## NaO in P6̄2m
DFT-PBEsol results
static dielectric constant ε_0: 6

## PtCo3Si4 in R3
MACE-MPA-0 (machine-learned potential) results
elastic stiffness coefficient c44: 74.38 GPa
Poisson's ratio from the Hill-averaged bulk and shear moduli: 0.345
longitudinal wave velocity of the polycrystalline aggregate: 6.238 km s⁻¹
aggregate shear-wave velocity V_S: 3.031 km s⁻¹
Debye temperature derived from elastic moduli: 446.7 K

## CSi₂O₆ in C2
DFT-PBEsol results
harmonic mean of the directional hole effective masses: 2.688 m_e

## Fe₂MnPtB₄ in Pm
DFT-PBEsol results
cell volume per atom: 9 Å³/atom

## InAlAsSb in Pmm2, +1% biaxial strain in the (001) plane, other dimensions held
DFT-PBE results
strain energy E_s: 1.643 meV atom⁻¹
avg. in-plane stress (+ = tension): 1.070 GPa

## MnMgC₂O₆ in R3̄
DFT-PBE results
net spin moment: 0.5 μB/atom

## Ga₂AlP₃ in Cc, +0.75% uniaxial strain along [001]
DFT-PBEsol results
distance from P to its farthest first-shell neighbor: 2.369 angstrom
strain averaged over the two transverse directions: -0.180 %

## Zn2PCl in P3m1
DFT (LDA) results
ΔE_f: -0.5 eV per atom

## Hg₅Se₄Te in I4̄m2, +2% uniaxial strain along [001], other dimensions held
DFT-PBEsol results
mean NN distance: 2.695 angstrom
minimum distance from Te to its nearest neighbors: 2.807 angstrom
distance from Te to its farthest first-shell neighbor: 2.807 angstrom

## ZrMo₂ReS₈ in P3m1, -2.4% biaxial strain in the (0001) plane
PBE+D3(BJ) results
cell volume per atom: 17 Å³/atom

## MnCoIn in F4̄3m
MACE-MPA-0 (machine-learned potential) results
remark: without LO-TO splitting
highest-frequency Γ mode without LO–TO splitting: 220 1/cm

## B₆N₅P in R32
rev-vdW-DF2 results
cell volume per atom: 10 Å³/atom

## Ti₄IrCo₆Ge₆ in Im3̄m
DFT-PBE results
net spin moment: 0.0 μB/atom

## TiW in Cmmm, +3% uniaxial strain along [010]
DFT-r2SCAN results
computed electronic band gap: 0.0 eV

## Ti₂V₂Si₃Ge in Pmm2, +1.5% uniaxial strain along [001]
DFT-PBE results
density of states within about 0.2 eV of the Fermi energy: 0.659 states/eV per atom

## rock salt TiN in Fm3̄m
DFT-PBE results
bulk modulus: 279 GPa
experiment: bulk modulus = 292 GPa

## V₃Fe₃Sn₂ in P6̄m2, +3% uniaxial strain along [0001]
PET-OMat-S (machine-learned potential) results
strain energy E_s: 9.031 meV atom⁻¹
σ (uniaxial, tension positive): 6.241 GPa

## Cs₂MoNaF₆ in Fm3̄m
DFT-PBE results
a-axis lattice constant: 8.999 angstrom
ρ_calc: 4.545 g cm⁻³
mean NN distance: 2.337 angstrom
minimum distance from Mo to its nearest neighbors: 2.083 angstrom
distance from Mo to its farthest first-shell neighbor: 2.083 angstrom

## Cu₂ScAlO₄ in C2/m
SevenNet-0+D3(BJ) (machine-learned potential) results
remark: without LO-TO splitting
highest-frequency Γ mode without LO–TO splitting: 704 1/cm

## PbAs₂O₆ in P3̄1m
r²SCAN+rVV10 results
computed smallest valence-to-conduction band gap at the same k-point: 3.280 eV

## Zr₂SeTe₃ in P3m1, at 6 GPa
rev-vdW-DF2 results
density of states within about 0.2 eV of the Fermi energy: 0.450 states/eV per atom

## Mo4S6SeTe in P3m1
rev-vdW-DF2 results
remark: doubtful: the gap is so narrow that the bands may be inverted
average electron effective mass: 0.64 m_e

## VWO₅ in I4mm, at 7.5 GPa
DFT-r2SCAN results
volumetric strain: -5.021 %

## TaNbCo₆ in P4/mmm, -2.4% biaxial strain in the (100) plane
DFT-PBE results
unit-cell parameter c: 7.088 angstrom
ρ_calc: 11.16 g cm⁻³
mean NN distance: 2.505 angstrom
minimum distance from Ta to its nearest neighbors: 2.509 angstrom
distance from Ta to its farthest first-shell neighbor: 2.568 angstrom
strain component in the direction normal to (100): 2.294 %